In2RuMg8 (Immm, no. 71) by r2SCAN => width of the photon-energy range with hyperbolic dispersion 0.00 eV, absorptive part ε2 of the interband dielectric function averaged from 800 to 2500 nm 35
NbLaN2 (Pnma, no. 62) by r2SCAN => width of the photon-energy range with hyperbolic dispersion 0.00 eV, absorptive part ε2 of the interband dielectric function averaged from 800 to 2500 nm 26
Mg5Ir2 (P63/mmc) by r2SCAN => width of the photon-energy range with hyperbolic dispersion 0.00 eV, absorptive part ε2 of the interband dielectric function averaged from 800 to 2500 nm 37
Sn5Ba4Ge2 (P2/m, no. 10) by r2SCAN => width of the photon-energy range with hyperbolic dispersion 0.00 eV, absorptive part ε2 of the interband dielectric function averaged from 800 to 2500 nm 29
RhSc3N (Cmcm, no. 63) by r2SCAN => width of the photon-energy range with hyperbolic dispersion 0.00 eV, absorptive part ε2 of the interband dielectric function averaged from 800 to 2500 nm 34
Al2IrLa (Cmcm, no. 63) by r2SCAN => width of the photon-energy range with hyperbolic dispersion 0.00 eV, absorptive part ε2 of the interband dielectric function averaged from 800 to 2500 nm 32
Zn2Rh2Ca (P4/mbm, no. 127) by r2SCAN => width of the photon-energy range with hyperbolic dispersion 0.00 eV, absorptive part ε2 of the interband dielectric function averaged from 800 to 2500 nm 32
Ca2Pt4ZnGe3 (P-4m2) by r2SCAN => width of the photon-energy range with hyperbolic dispersion 0.00 eV, absorptive part ε2 of the interband dielectric function averaged from 800 to 2500 nm 36
Mg3In5 (I4/mmm) by r2SCAN => width of the photon-energy range with hyperbolic dispersion 0.00 eV, absorptive part ε2 of the interband dielectric function averaged from 800 to 2500 nm 61
Al3Cu2Mn (P4/mmm, no. 123) by r2SCAN => width of the photon-energy range with hyperbolic dispersion 0.00 eV, absorptive part ε2 of the interband dielectric function averaged from 800 to 2500 nm 40
In2Ag3Ba2 (Cmcm, no. 63) by r2SCAN => width of the photon-energy range with hyperbolic dispersion 0.00 eV, absorptive part ε2 of the interband dielectric function averaged from 800 to 2500 nm 31
ScZrTi2N4 (P2/m) by r2SCAN => width of the photon-energy range with hyperbolic dispersion 0.00 eV, absorptive part ε2 of the interband dielectric function averaged from 800 to 2500 nm 17